Calculated properties

Nb-Ni compound NbNi$_{2}$ in Cmcm, -0.8% biaxial strain in the (001) plane by HSE06 (remark: doubtful; without LO-TO splitting) => maximum zone-center phonon frequency (no LO-TO splitting) 263 1/cm
NbMo$_{2}$Se$_{2}$Te$_{4}$ in P3m1, -1.5% biaxial strain in the (0001) plane by r2SCAN+rVV10 (remark: without LO-TO splitting) => maximum zone-center phonon frequency (no LO-TO splitting) 301 1/cm
ordered Sc$_{3}$Si$_{0.5}$Ge$_{0.5}$C in Fm$\bar{3}$m, -0.8% biaxial strain in the (001) plane by SevenNet-0 (machine-learned potential) (remark: without LO-TO splitting) => maximum zone-center phonon frequency (no LO-TO splitting) 602 1/cm
AgZnInS$_{3}$ (silver zinc indium sulfide) in Cm by PBEsol (remark: without LO-TO splitting) => maximum zone-center phonon frequency (no LO-TO splitting) 344 1/cm
Rb2Au2HfS4 in C222 by PET-OMat-S (machine-learned potential) (remark: without LO-TO splitting) => maximum zone-center phonon frequency (no LO-TO splitting) 353 1/cm
calcium hexafluoroplumbate(IV) in R$\bar{3}$ by SevenNet-l3i5 (machine-learned potential) (remark: without LO-TO splitting) => maximum zone-center phonon frequency (no LO-TO splitting) 506 1/cm
AlB4N3P2 in R3m by r2SCAN (remark: without LO-TO splitting) => maximum zone-center phonon frequency (no LO-TO splitting) 1116 1/cm
Zr-Ag-Ga compound ZrAgGa$_{2}$ in P4/mmm by MACE-MPA-0 (machine-learned potential) (remark: without LO-TO splitting) => maximum zone-center phonon frequency (no LO-TO splitting) 180 1/cm
Sr-Cu-Bi compound SrCuBi in P6$_{3}$/mmc by LDA (remark: without LO-TO splitting) => maximum zone-center phonon frequency (no LO-TO splitting) 172 1/cm
Co2Sn3 in P-3m1 by LDA (remark: without LO-TO splitting) => maximum zone-center phonon frequency (no LO-TO splitting) 225 1/cm
Hf-Cr-Mn compound Hf$_{2}$Cr$_{3}$Mn in R$\bar{3}$m, +2.4% uniaxial strain along [11-20] by HSE06 (remark: without LO-TO splitting) => maximum zone-center phonon frequency (no LO-TO splitting) 346 1/cm
ordered Cd$_{0.5}$Zn$_{0.5}$S$_{0.75}$Se$_{0.25}$ in Pm by PBEsol (remark: without LO-TO splitting) => maximum zone-center phonon frequency (no LO-TO splitting) 312 1/cm
SrLaCu$_{2}$As$_{2}$ (strontium lanthanum copper arsenide) in P$\bar{3}$m1 by PBEsol (remark: without LO-TO splitting) => maximum zone-center phonon frequency (no LO-TO splitting) 229 1/cm
Mn$_{2}$Al$_{2}$Ge (manganese aluminum germanide) in P$\bar{3}$m1 by r2SCAN (remark: without LO-TO splitting) => maximum zone-center phonon frequency (no LO-TO splitting) 362 1/cm
Li-Ag compound Li$_{5}$Ag in P$\bar{6}$2m by PBEsol (remark: without LO-TO splitting) => maximum zone-center phonon frequency (no LO-TO splitting) 376 1/cm
K3NaSe4O10 in Pm by r2SCAN (remark: without LO-TO splitting) => maximum zone-center phonon frequency (no LO-TO splitting) 885 1/cm